HfBiFeCaO$_6$ (space group R3, no. 146)
functional: HSE06
remark: not the ground state
mean atomic volume: 13.3 Å³/atom

CdCaSrBa$_2$ (space group P4/mmm, no. 123)
functional: HISS+SOC
N(E) within ~0.2 eV of E$_F$: 1.369 states/eV per atom

In$_4$Sr (space group I4/mmm, no. 139)
functional: r2SCAN
mean atomic volume: 29.2 Å³/atom

spinel CdAl2O4 (space group Fd-3m)
functional: HSE06
computed E$_{gap}$: 4.48 eV

ordered ZrCuGe$_{0.5}$Si$_{0.5}$P (space group P$\bar{4}$m2, no. 115)
functional: PET-MAD-S 1.6 (machine-learned potential)
mean atomic volume: 15.5 Å³/atom

BeRb$_3$KP$_2$ (space group R3m, no. 160)
functional: r2SCAN
mean electronic dielectric constant ε$_∞$: 4.041
n$_{avg}$ (long-wavelength limit, mean over directions): 2.010

Au$_4$LuLa$_3$O$_4$ (space group I4mm, no. 107)
functional: HSE06
lowest optical phonon frequency at Γ (imaginary shown as negative): 16.41 cm⁻¹

Hf$_4$Si$_2$CN (space group P$\bar{3}$m1, no. 164)
functional: r²SCAN-L
N(E) within ~0.2 eV of E$_F$: 0.359 states/eV per atom

ordered CsGeTe$_{0.5}$Se$_{0.5}$S$_2$ (space group P1, no. 1)
functional: PBEsol
transverse wave speed c$_T$ in a polycrystalline solid: 1.185 km/s
θ$_D$ from the mean sound velocity: 122.7 K

AlZn$_2$AgLa (space group Imm2, no. 44)
functional: PBEsol
bulk elastic modulus: 81 GPa

zirconia (space group Pbca, no. 61)
functional: HISS
computed E$_{gap}$: 6.31 eV
experiment: ZrO2 (phase not stated): band gap = 5.7 eV (approximate)

Ni$_3$Ti$_3$GeSi$_2$ (space group P$\bar{6}$2m, no. 189), constrained to the Ti$_3$Pd$_3$GeSi$_2$ lattice
functional: r2SCAN
N(E) within ~0.2 eV of E$_F$: 0.575 states/eV per atom